Calculated properties

Ge [Fd-3m], ordered alloy with oxygen at a site fraction x = 1/16 on the germanium sublattice, neutral Ge15O cell of symmetry Imm2, in tension along [111], other stresses relaxed by DFT-r2SCAN (remark: the cell distorts with no load, and only one orientation of that was followed) => bond length d of the most stretched Ge–Ge pair at a tensile strain of 0% 2.461 Å, bond length d of the most stretched Ge–Ge pair at a tensile strain of 1% 2.478 Å, bond length d of the most stretched Ge–Ge pair at a tensile strain of 2.5% 2.503 Å, bond length d of the most stretched Ge–Ge pair at a tensile strain of 5% 2.549 Å, bond length d of the most stretched Ge–Ge pair at a tensile strain of 7.5% 2.601 Å, bond length d of the most stretched Ge–Ge pair at a tensile strain of 10% 2.660 Å